Simulation summary

AMSET without the carriers' screening of phonons (r2SCAN's bands fitted to HSE06's, with spin-orbit coupling) run on CsSn3Sb3 [Pnma, #62], temperature: 900, bands: hse06, carriers: electrons, doping: 19 finished: POP share of the total electron scattering rate at 900 K (pure crystal) = 77 %, intrinsic electron–polar-phonon scattering rate at 900 K = 106.9 per ps, Seebeck coefficient calculated with AMSET at 900 K and an electron concentration of 10¹⁹ cm⁻³ = -447 μV/K